Simulation summary

When interstitial Ga in zinc-blende GaP in F-43m (charge 0, spin 1/2, about Cs symmetry, nucleus: P with 4 Ga at 2.30 to 2.38 Å, 2.3 Å from the atom with the most spin) is calculated with HSE (remark: this charge is never the stable one; the state is in doubt; the isotropic part lacks core polarization), the eigenvalue of A(³¹P) closest to zero is 123 MHz, the intermediate-magnitude principal value of the ³¹P hyperfine tensor is 124 MHz and the ³¹P principal hyperfine coupling constant (largest in magnitude) is 177 MHz.